Calculated properties

SevenNet-l3i5 (machine-learned potential) predicts that NiVO4 (P2/c) has a mean atomic volume of 10 Å³/atom. PBEsol gives barium zincate (P3121) (under biaxial strain of -0.8% in the (10-10) plane) a calculated band gap of 2.5 eV. PBEsol predicts that K2AuCuSe2 (C2/m) (remark: doubtful) has a b of 4.796 Å. PBEsol predicts that Ni9SbSn2 (P4/mmm) has a mean atomic volume of 12 Å³/atom. mTASK gives ordered Mg0.5Zn0.5Se (R3m) an average electron effective mass of 0.22 m_e. HSE06+D3(BJ) predicts that WNb3Se8 (P-6m2) has a N(E) within ~0.4 eV of E_F of 0.444 states/eV per atom. r2SCAN gives MnIr4CuAl2 (P4/mmm) a mean atomic volume of 13 Å³/atom. r2SCAN+rVV10 predicts that Ti2NiZn5 (I4/mmm) (under biaxial strain of -1% in the (110) plane) has a mean atomic volume of 14 Å³/atom.